Calculated properties

r2SCAN run on Ca8Zn2Al (Immm, No. 71) finished: electrons per atom (filled shells, Zn 3d) = 10, band centre from the Fermi level (filled shells, Zn 3d) = -6.93 eV, electrons per atom (filled shells, Al 3p) = 3.9, band centre from the Fermi level (filled shells, Al 3p) = -1.10 eV
r2SCAN run on Sr6Ca12Mg (R-3, No. 148) finished: formation energy = 0.08 eV/atom